DFT results

At the r²SCAN level, TiRh₅As (P4/mmm) shows an a-axis lattice constant of 3.903 angstrom and a c of 6.722 angstrom.
At the r²SCAN level, Pb substituting for In (site 2 of 3) in In3Al5P6As2 (Pm) (1 in 6) shows an a-axis lattice constant of 7.027 angstrom, a unit-cell edge length b of 4.027 angstrom, a c of 13.32 angstrom, a mean dopant–neighbour distance over the 4 closest atoms of 2.682 angstrom and a volumetric strain based on volume per atom of 1.119 %.